Computed values

Calculations on Ga2PtMg [#63] with DFT (r2SCAN) yield a volume-normalized absorption cross section of a small nanosphere in water (400–700 nm) of 18 μm²/μm³ and a volume-normalized absorption cross section of a small nanosphere in water (700–1350 nm) of 4.2 μm²/μm³.